DFT results

| Formula | System | Theory | Remark | Result |
|---|---|---|---|---|
| α-cristobalite SiO2(101) with 4.9 single silanols per nm² | band of the bend of OH bonded to Si (the highest in wavenumber of 3 such; one mode per cell) at the reacting site before the step Hf-O-H* + HfCl4 → Hf-O-HfCl3* + HCl (earlier: HfCl4 binds at O-H and loses Cl as HCl, then H2O replaces the grafted group's Cl with OH, releasing HCl (three times)), 1.6 nm² cell | PBEsol | not checked against measurements | infrared band strength per cell for out-of-plane polarisation 27 km/mol |
| extra gallium atom in organosilicate glass (SiCOH) in which every Si bears one methyl group | charge state +1, EF at midgap, averaged over the lowest-energy site of each cell | r2SCAN+rVV10 on r2SCAN geometries | not checked against measurements; the glass is a bond-switching model | formation energy with μ_Ga = E(bulk Ga) 1.52 eV; solution energy (atomic Ga reference) -1.51 eV |